Simulation summary

Calculations on an N atom (bonded to 2 C and Si; accepting an H bond from O) of intact adsorbed SiH(NMe2)3 on a-InGaZnO$_{4}$ (6.9 OH/nm²) (coverage 0.86 per nm²) with r²SCAN ΔSCF on r²SCAN+rVV10 geometries (remark: its lab check passed, but had no case like this; one small patch, and a learned potential made the glass; the surface is metastable, as it has a lower form; at best metastable, as a reacted form is lower) yield a core-level N 1s binding energy (from the vacuum level of the adsorbate-free surface, calibrated to one measured line) of 403.30 eV.

With r²SCAN on r²SCAN+rVV10 geometries, we obtain for the adsorbed product of the step O-SiH(NMe2)2* → O-SiH(NMeCH2)* + HNMe2 (earlier: SiH(NMe2)3 binds at O-H and loses NMe2 as HNMe2) on OH-terminated α-cristobalite SiO$_{2}$(101) bearing 4.9 single Si–OH groups per square nanometer (coverage 0.61 per nm²) (remark: the product may have lower forms) a shift of the vacuum level by the adsorbate (relative to the adsorbate-free surface) of -0.42 eV.

Calculations on a Zn atom (with a share of the trapped electrons; neighbours O at 1.95, 1.97 and 1.99 Å; nearest metal Zn at 2.63 Å; 2.49 Å from the defect) at interstitial H (charge -1; as a hydroxyl; nearest metals Zn at 2.4 Å, Zn at 2.5 Å, Zn at 2.5 Å, Zn at 2.6 Å and Zn at 2.7 Å) in a-In-Zn-O (cation ratio In:Zn = 1:5) with HSE06 ΔSCF on r²SCAN geometries (remark: not checked against measurements; a learned potential made the glass; metals trap two of the electrons, and in HSE06 such forms are almost never as stable as charge +1; includes a lasting rearrangement of the glass; without the cell's charged background, about 0.2 eV higher per unit of positive charge) yield a core-level Zn 2p binding-energy shift (relative to its element's mean in the defect-free film) of 0.27 eV.